{"compound": "β-Si3N4(0001) slab terminated by 6.0 OH and 6.0 NH per square nanometer of surface", "system": "surface O atom (bonded to Si, and to Si of the adsorbate; accepting an H bond from N; level with the adsorbate-free surface's top heavy atom) beside the adsorbed product of the step O-H* + SiMe3(NMe2) → O-SiMe3* + HNMe2, coverage 0.67 per nm²", "method": "r2SCAN ΔSCF on r2SCAN+rVV10 geometries", "remark": "its lab check passed, but had no case like this; the surface is metastable, as it has a lower form; the product may have lower forms", "O 1s XPS peak position on a binding-energy scale zeroed at the adsorbate-free surface's vacuum level and calibrated with one measured line [eV]": 537.29}
{"compound": "ZnO", "system": "Fe replacing Zn (Fe_Zn), in its lowest form at each charge", "method": "HSE06 hybrid DFT", "remark": "a charge isn't stable at this strain; not checked against measurements", "CTL (+1/0) referenced to the valence band edge, cell volume changed hydrostatically by +1.5% [eV]": 2.503, "Fermi level above E_V at which the stable charge state changes between +1 and 0, with +2% biaxial strain in the (001) plane [eV]": 2.527}
{"compound": "gaseous SiEtCl2", "system": "name: dichloro(ethyl)silicon", "method": "ωB97M-V//ωB97X-D3(BJ)", "Si 3p AO contribution to the ionized MO (vertical ionization) [%]": 45, "Cl 3p AO contribution to the ionized MO (vertical ionization) [%]": 22, "Si 3s AO contribution to the ionized MO (vertical ionization) [%]": 17, "C 2p AO contribution to the ionized MO (vertical ionization) [%]": 10, "portion of the vertically ionised orbital falling outside the shells occupied in the free atoms [%]": 4, "r_rms (ionized orbital, vertical ionization) [angstrom]": 1.9}
{"compound": "COOH(a) → CO2(a) + H(a) on the Ru(10-15) facet", "method": "RPBE//rev-vdW-DF2", "remark": "not checked against measurements", "energy change of the surface reaction, each species adsorbed on its own [eV]": -0.18}
{"compound": "monoclinic HfO2", "space_group": "P21/c, monoclinic", "system": "Zr replacing Hf (Zr_Hf), charge 0, atom: O with 2 Hf at 2.04 to 2.13 Å and 1 Zr at 2.06 Å, 2.1 Å from the defect", "method": "r2SCAN meta-GGA", "ground-state q_Bader(O) [e]": -1.30, "Bader charge difference Δq of O (defective minus pristine crystal) [e]": -0.01}
{"compound": "Ge", "system": "Zr at a substitutional site (Zr_Ge), at the measured lattice, charge 0, atom: Ge with 3 Ge at 2.41 to 2.53 Å and 1 Zr at 2.57 Å, 2.6 Å from the defect", "method": "r2SCAN meta-GGA", "ground-state q_Bader(Ge) [e]": -0.33, "Bader charge difference Δq of Ge (defective minus pristine crystal) [e]": -0.33}
{"compound": "bixbyite In2O3", "system": "S replacing O (S_O), charge +3, spin 1/2, about C1 symmetry, nucleus: In with 5 O at 2.07 to 2.20 Å and 1 S at 2.61 Å, 2.61 Å from the atom with the most spin", "method": "PBEsol on HSE06 geometries", "remark": "this charge is never the stable one; the isotropic part lacks core polarization", "indium-115 isotropic HFC constant [MHz]": -52.5, "anisotropic ¹¹⁵In hyperfine interaction constant b (A∥ = a + 2b) [MHz]": -0.68}
{"compound": "α-cristobalite SiO2(101) with 4.9 single silanols per nm²", "system": "etch step (*O)2SiF2 + HF(g) + HF(g) → (*O)SiF3 + *OH + HF(g) (HF breaking the Si-O back bond, with a second HF as the proton's relay; once the site has reacted with 1 HF), 1.63 nm² cell", "method": "RPBE//r2SCAN+rVV10", "remark": "r2SCAN+rVV10 missed its lab check on barriers; a higher saddle may lie on the way", "activation energy from the adsorbed state [eV]": 1.69, "energy of the transition state relative to the isolated reactants [eV]": 1.01, "barrier for the reverse step, starting from the adsorbed products [eV]": 1.26}